Computed values

Calculations on rutile-phase TiO<sub>2</sub> with 1 substitutional Ge on the Ti sublattice per 16-formula-unit supercell (stress-free) with PBEsol (remark: not checked against measurements) yield an energy relative to 0.937 rutile TiO2 + 0.063 rutile GeO2 of 9.6 meV per formula unit.